DFT results

SbTe2Se6 (No. 2) by r2SCAN+rVV10 -> bulk modulus B0 14 GPa
Ca3Ni4Ga4 (No. 217) by r2SCAN -> crystallographic density Dx 5.35 g cm⁻³, decomposition energy (negative if stable) -35 meV per atom, cohesion energy 3.80 eV per atom, density of states at the Fermi energy 0.39 per eV per atom
FeSi2 (Cmce) by r2SCAN+rVV10 -> crystallographic density Dx 5.11 g cm⁻³, decomposition energy (negative if stable) -103 meV per atom, cohesion energy 5.16 eV per atom; vs experiment: density 4.75 g/cm³ (pycnometry)
ScHf5N4 (No. 12) by r2SCAN -> crystallographic density Dx 11.90 g cm⁻³, decomposition energy (negative if stable) 78 meV per atom, cohesion energy 7.09 eV per atom, density of states at the Fermi energy 0.33 per eV per atom